compound  space group  case  theory  remark  result
NbAlPbLaO6  F-43m, no. 216  -1% (111) biaxial strain  PET-OMat-S (machine-learned potential)  -  volume 12.4 Å³ per atom
Li4AsH  I41/a, no. 88  -  HSE06@PBE  -  computed band gap 1.57 eV
GeScSbSe2Te2  I-4m2, no. 119  uniaxial [001] strain of +1.2%  SevenNet-0 (machine-learned potential)  -  volume 29.0 Å³ per atom
AlCdZr4C2  P-6m2, no. 187  -  DFT-r2SCAN  doubtful: it includes the strain energy of another functional's geometry  formation energy -0.72 eV per atom
Zr2BiNaO6  R3, no. 146  +2% (10-10) biaxial strain  DFT-r2SCAN  -  lattice constant c 14.70 Å; density 6.039 g/cm³; mean distance to the nearest neighbour 2.117 Å; shortest distance from Zr to its first shell of neighbours 2.016 Å; longest distance from Zr to its first shell of neighbours 2.268 Å; strain normal to the (10-10) plane -1.252 %
NiY2O4  I4/mmm, no. 139  -  DFT (LDA)  -  density of states within about 0.2 eV of the Fermi level 0.378 states/eV per atom; spin polarisation near the Fermi level -51.78 %; largest spin moment on one atom 0.461 μB
CdCaAsBr  P-6m2, no. 187  -  MACE-MPA-0 (machine-learned potential)  -  elastic constant C44 7.46 GPa; Poisson's ratio (Hill average) 0.405; longitudinal speed of sound in a polycrystal 3.487 km/s; transverse speed of sound in a polycrystal 1.395 km/s; elastic Debye temperature 149.5 K
Ni2La3B2N3  I4/mmm, no. 139  under biaxial strain of +2.4% in the (001) plane, other dimensions fixed  DFT-r2SCAN  -  mean distance to the nearest neighbour 2.049 Å; shortest distance from La to its first shell of neighbours 2.556 Å; longest distance from La to its first shell of neighbours 2.721 Å
Ba2ZrTiO6  P4/mmm  +2% biaxial strain in the (100) plane  rigid-ion Morse (force field)  -  volume 14.1 Å³ per atom
SrFI  P63/mmc  -  DFT-PBEsol  -  hole mass (harmonic mean over directions) 0.668 m_e; shear modulus (Hill average) 22.93 GPa; Young's modulus (Hill average) 58.09 GPa; elastic constant C11 85.71 GPa; elastic constant C12 38.99 GPa
LaKNBr  R3m, no. 160  +0.8% (11-20) biaxial strain  DFT-PBEsol  -  mean in-plane stress, positive in tension 0.614 GPa
Al4YN5  I4/m, no. 87  -  PET-OMAD-S (machine-learned potential)  -  bulk modulus 235 GPa
CdSnTeSe  C2, no. 5  -  DFT-r2SCAN  -  density of states within about 0.2 eV of the Fermi level 0.178 states/eV per atom
LaPbBaPO6  F-43m, no. 216  under biaxial strain of +3% in the (001) plane, other dimensions fixed  CHGNet 0.3.0 (machine-learned potential)  -  energy relative to the unstrained cell 24.77 meV/atom; mean in-plane stress, positive in tension 8.541 GPa
3R-MoSSe  -  -  PBE+D3(BJ)  -  density 6.232 g/cm³; mean distance to the nearest neighbour 2.444 Å; lattice constant a 3.217 Å; lattice constant c 18.46 Å; mean distance from the Mo site to its 6 nearest neighbours 2.464 Å
NiPtCo2Si4  Pm, no. 6  [100]–[010] shear strain: +4.5%  DFT-PBE  -  mean distance to the nearest neighbour 2.292 Å; shortest distance from Pt to its first shell of neighbours 2.398 Å; longest distance from Pt to its first shell of neighbours 2.862 Å